Calculated properties

| Crystal | Symmetry | Functional | Result |
|---|---|---|---|
| RhLaPO | No. 129 | r2SCAN | imaginary dielectric function ε_2 (interband only) at 3 eV 9.1; imaginary dielectric function ε_2 (interband only) at 5 eV 4.8 |
| MnFe3Cr2(PO4)6 | P1 | r2SCAN+U | volume per atom 11.7 Å3/atom |